With r2SCAN+rVV10//rev-vdW-DF2, we obtain for decomposition of adsorbed CCHC to adsorbed CHC and adsorbed atomic carbon on the Rh(211) surface (remark: not checked against measurements; the slab's lower magnetic state isn't used) an energy of reaction with all species adsorbed separately of -1.07 eV. Calculations on the reaction AlH(iPr-amd)* → AlH* + iPr-amd* on Al/Ni-terminated NiAl(110) (iPr-amd: N,N'-diisopropylacetamidinate) with optB88-vdW//rev-vdW-DF2 (remark: this method puts whole depositions too far uphill) yield an energy of reaction with all species adsorbed separately of 0.86 eV. With rev-vdW-DF2, we obtain for the reaction HCO(a) → CH(a) + O(a) on RhSi(011) in the MnP structure with Si termination (axes b < a < c) (remark: not checked against measurements) an energy of reaction with all species adsorbed separately of 0.71 eV. Calculations on the surface dissociation step CCN* + * → C2* + N* on Al/Rh-terminated RhAl(110) with r2SCAN+rVV10//rev-vdW-DF2 (remark: not checked against measurements) yield an energy of reaction with all species adsorbed separately of -0.36 eV. With r2SCAN+rVV10//rev-vdW-DF2, we obtain for the reaction C2H5* → C2H4* + H* on Al-terminated Al3Ta(110) (remark: not checked against measurements) an energy of reaction with all species adsorbed separately of 0.89 eV. Calculations on the reaction O-H* + Hf(MeCp)2Me2 → O-Hf(MeCp)2Me* + CH4 (Hf(MeCp)2Me2 = dimethylbis(methylcyclopentadienyl)hafnium) on amorphous Ta<sub>2</sub>O<sub>5</sub> with 4.7×10¹⁴ OH/cm² (1.27 nm² supercell) with HSE06-D3(BJ)//r2SCAN+rVV10 (remark: not checked against measurements; one patch of a glass that a learned potential made; the slab has a lower form) yield a final-state energy with products adsorbed, relative to reactants at infinite separation of -3.47 eV, a reaction energy including product desorption, relative to the separated reactants of -3.19 eV and an E<sub>des</sub> of the gaseous product of 0.28 eV. With RPBE//rev-vdW-DF2, we obtain for the reaction CH3N(CH2)CH2C(CH3)(O)O* → CH3N(CH2)CH2* + CH3C(O)O* on Cu(111) (remark: not checked against measurements) an energy of reaction with all species adsorbed separately of -0.84 eV. With HSE06-D3(BJ)//r2SCAN+rVV10, we obtain for the reaction butanal → C4H7O* + H* (as an enolate) on amorphous Al2O3 with 7.2 OH per nm² (1.11 nm² cell) (remark: not checked against measurements; one patch of a glass that a learned potential made; the slab has a lower form) a reaction energy from the separated reactants to the adsorbed products, with the surface annealed of -0.54 eV. With rev-vdW-DF2//r2SCAN+rVV10, we obtain for the etch step *RuCl3 + *Cl → RuCl4(g) (the Ru is an adatom, and takes Cl from the terrace) on Ru(0001) with 6.0×10¹⁴ Cl/cm² on its terrace (1.01 nm² surface cell) (remark: not checked against measurements; a structure isn't fully relaxed; the open-shell product is less sure) an energy change of reaction through to fully separated products of 4.50 eV and a desorption energy of the volatile product of 4.91 eV. With rev-vdW-DF2, we obtain for the dissociation of SiBrI* into SiBr* and I* on Si-terminated hexagonal MoSi<sub>2</sub>(10-11) (remark: not checked against measurements; the surface itself rearranges) an energy of reaction with all species adsorbed separately of -0.58 eV. With rev-vdW-DF2 on r2SCAN+rVV10 geometries, we obtain for the reaction Si-O + HF → Si-F + H-O of one molecule with one Si-O bond in OH-containing amorphous SiO<sub>2</sub> (OH/Si molar ratio 1/6, cell composition Si<sub>36</sub>O<sub>75</sub>H<sub>6</sub>) (attack on the Si of an SiO4 unit at one 1.61 Å bond chosen for a low saddle point, leaving O shared by 2 Si with a bridging angle of 130°) (remark: the same calculation in r2SCAN+rVV10 missed its lab check on reaction energies; the glass is a bond-switching model; the attacked bond doesn't fully break) a reaction energy ΔE referenced to the isolated molecule and the bare glass, negative if favorable of 0.23 eV. Calculations on the reaction cyclo[CH(SiI)CHCHCHCH]* → cyclo[CH(Si)CHCHCHCH]* + I* on Si-terminated NiSi2(111) with RPBE//rev-vdW-DF2 (remark: not checked against measurements) yield an energy of reaction with all species adsorbed separately of -0.07 eV.